Computed values

## 2H-MoTe2 (P63/mmc) with Ta on 2% of the Mo sites (2.6×10²⁰ cm⁻³), bulk layered crystal, periodic array of neutral dopants, at the undoped r2SCAN+rVV10 lattice, no spin-orbit coupling
LAK on r2SCAN+rVV10 geometries results
remark: the same calculation in HSE06 missed its lab check; the sampled k-points may miss some valleys
hole optical effective mass: 1.21 mₑ
ω_p (unscreened): 0.544 eV

## SiGe (F-43m) at a substitutional V doping level of 3.7×10²⁰ cm⁻³ (Si-site dopant fraction x = 1.56%), chemically ordered alloy, periodic neutral impurities, r2SCAN lattice of the undoped host, spin-orbit coupling neglected
r²SCAN results
remark: the same calculation in HSE06 missed its lab check
hole optical effective mass: 0.377 mₑ
ω_p (unscreened): 1.16 eV